Calculated properties

[HSE06 with spin–orbit coupling] Ge/ZnSe₀.₈₇₅Te₀.₁₂₅ interface, coherently strained to (110)-oriented GaAs: hole barrier from the first layer into the second = 1.281 eV, theoretical first layer's gap = 0.711 eV, theoretical second layer's gap = 2.082 eV
[a dielectric-dependent hybrid with spin–orbit coupling] KTaO3/BaTi0.75Ge0.25O3 on SrTiO3(001): hole barrier from the first layer into the second = -0.572 eV, theoretical first layer's gap = 3.854 eV, theoretical second layer's gap = 3.415 eV